compound  space group  case  functional  remark  result
V2Tl3KCl9  No. 12  -  r2SCAN+U+rVV10 shifted to the HSE06 gap  -  refractive index n for 589 nm light polarised at 32° to the c axis 1.91; index of refraction along b at a wavelength of 589 nm 2.05; 589 nm refractive index along an indicatrix axis inclined at 31° to a 2.06
CoIn2  P-1  -  r2SCAN  -  3d orbital population per Co atom (occupied states) 7.9; normalized first moment of the occupied Co 3d projected density of states about EF -2.15 eV; 5s orbital population per In atom (occupied states) 1.2; normalized first moment of the occupied In 5s projected density of states about EF -5.47 eV; 5p orbital population per In atom (occupied states) 2.1; normalized first moment of the occupied In 5p projected density of states about EF -3.78 eV
MoW2YO8  No. 13  -  r2SCAN+U  -  magnitude of e²qQ/h at the Mo site 4.90 MHz; highest nuclear quadrupole resonance frequency of molybdenum 1.44 MHz
PuAlSiH  P-6m2  -  r2SCAN  -  formation energy from the elements -0.52 eV per atom
Cu2PtGa  P21/m  -  r2SCAN  -  unscreened Drude plasma energy 5.39 eV; minimum Drude plasma frequency over polarization directions 4.39 eV; first (lowest) plasmon energy 16.50 eV; negative of the ratio of the real to the imaginary part of the permittivity at 633 nm 0.39; solar absorptance of an opaque sample 35 %; visible light transmittance of a 10 nm film 27 %
CaAg3Rh4O12  Im-3  -  r2SCAN  -  Curie point temperature 23 K; TMF 34 K; Weiss temperature 34 K; magnon bandwidth W 180 meV
Bi2ZnSr6  No. 189  -  r2SCAN+rVV10  metallic, and in good metals electrons carry most of the heat  ratio of bulk modulus to shear modulus 1.64; longitudinal elastic wave velocity (vl) 3.13 km/s; speed of sound (transverse waves) 1.81 km/s; Debye velocity 2.01 km/s; Debye temperature TD 178 K; minimum lattice thermal conductivity 0.33 W m⁻¹ K⁻¹
AcFeTcO6  P312  -  r2SCAN+U  -  cell volume per atom 13.8 Å³ per atom
V4OF11  P1  -  r2SCAN+U shifted to the HSE06 gap  -  theoretical absorption onset relative to the band gap 0.42 eV; lowest photon energy with direct absorption coefficient α_dir ≥ 10 μm⁻¹ 3.21 eV; α_direct at λ = 589 nm 0.00 per μm; ideal solar conversion efficiency of a 0.5 micron thick PV cell without phonon-assisted absorption 7.0 %
SnAuBa2  No. 123  Mössbauer hyperfine parameters of 119Sn  r2SCAN  -  Sn isomer shift relative to CaSnO3 or SnO2 2.28 mm/s; Sn quadrupole splitting 1.87 mm/s; EFG Vzz (Sn) -22.6 ×10²¹ V/m²; Sn-site field-gradient asymmetry parameter 0.00
MgGeTeO6  No. 163  -  r2SCAN  -  energy spacing of the two uppermost valence bands 0.00 eV
Sc2PbTe4  No. 63  -  r2SCAN+rVV10  -  average Bader volume per Pb atom 26.8 Å3; average Bader volume per Sc atom 11.9 Å3; average Bader volume per Te atom 40.4 Å3